Computed values

At the r2SCAN+rVV10 + transition-state theory with a kT/h prefactor level, an O vacancy near the interface of orthorhombic Hf0.5Zr0.5O2(100) on amorphous SiO2 (0.3 Å into the orthorhombic Hf0.5Zr0.5O2 from interface 2, total charge 0, reaction: the O vacancy + H2 → 2 H on its cations) (remark: one path at one site in one model; may include a change elsewhere in the stack; not checked against measurements) shows a log10 kf (kf in s⁻¹, ZPE-corrected) at 125 °C of 0.3, a log10 kf (kf in s⁻¹, ZPE-corrected) at 400 °C of 5.7, a log10 of the reverse-reaction rate per second with zero-point vibrational energy correction, 125 °C of -3.8 and a log10 of the reverse-reaction rate per second with zero-point vibrational energy correction, 400 °C of 3.3.
According to HSE06, a Si atom (bonded to 1 O at 1.68 Å and 3 Si at 2.33 to 2.44 Å; bonded to the added O; 0.9 Å into the Si from the interface) at a Si dangling bond (backed by three Si, a model of the Pb1 centre) with added O (charge +1; 0.5 Å into the Si from the interface) in a stack of Si4O5N2/Si(001) interface (remark: one small model of the interface) has a net charge on Si from ground-state IAO population analysis of 0.51 e.
At the rev-vdW-DF2 level, SiHCl2 adsorbed on Ni/Si-terminated NiSi(111) precovered with 1.9 (EtCp) per nm² (1.54 nm² cell) shows a net Bader charge of the adsorbate of -0.35 e, a work function change upon adsorption, ΔΦ of 0.29 eV and a highest unscaled harmonic adsorbate frequency ω_max of 2132 cm⁻¹.
At the r2SCAN + Kubo-Greenwood on PBEsol geometries level, randomly placed Cu atoms on W sites in W (space group Im-3m) (6.0 per 100 lattice sites, atoms at rest, averaged over directions) (remark: spin-orbit coupling, which is left out, would probably raise it) shows a residual electrical resistivity of 41.4 uOhm cm and a residual resistivity per unit defect concentration of 6.9 μΩ cm per % of sites.